First-principles data

aluminum antimonide [F$\bar{4}$3m], Cl$_{\mathrm{Sb}}$, uncharged, Cl shifted off its lattice site, akin to an interstitial next to a vacancy, 1E20 defects per cm³, temperature 300 K, relaxation-time approx. by PBEsol (partly with r2SCAN force constants) + T-matrix and Boltzmann transport (remark: the same calculation in r2SCAN missed its lab check; rough, as a distortion around the defect is nearly unstable) => vibrational frequency below which modes carry 50% of the phonon heat flux 0.81 THz, MFP at the 50% point of the phonon thermal conductivity accumulation function 420 nm
c-boron nitride, Zn$_{\mathrm{i}}$, 1e20 neutral defects per cm³ at 300 K, in the relaxation time approximation by r2SCAN + T-matrix and Boltzmann transport (remark: this method missed its lab check) => vibrational frequency below which modes carry 50% of the phonon heat flux 9.4 THz, MFP at the 50% point of the phonon thermal conductivity accumulation function 75 nm